Calculated properties

1. rhombohedral YLiSe2 in R-3m, #166: DD-r²SCANH with spin-orbit coupling DD-r2SCANH minimum direct gap minus fundamental gap 1.32 eV
2. BeSiAs2 in P-4m2: DD-r²SCANH with spin-orbit coupling DD-r2SCANH minimum direct gap minus fundamental gap 0.27 eV
3. monoclinic Pb3CN2S2 in C2/m, #12: DD-r²SCANH with spin-orbit coupling DD-r2SCANH minimum direct gap minus fundamental gap 0.21 eV
4. rock-salt CsH in Fm-3m: DD-r²SCANH with spin-orbit coupling DD-r2SCANH minimum direct gap minus fundamental gap 0.00 eV
5. Cs2ZrCl6 in Fm-3m: DD-r²SCANH with spin-orbit coupling DD-r2SCANH minimum direct gap minus fundamental gap 0.00 eV
6. orthorhombic Nb2O5 in Pbam, #55: DD-r²SCANH with spin-orbit coupling DD-r2SCANH minimum direct gap minus fundamental gap 0.02 eV
7. triclinic Ba2SrNbO6H in P1, #1: DD-r²SCANH with spin-orbit coupling DD-r2SCANH minimum direct gap minus fundamental gap 0.00 eV
8. monoclinic CsAsF4 in P21, #4: DD-r²SCANH with spin-orbit coupling DD-r2SCANH minimum direct gap minus fundamental gap 0.02 eV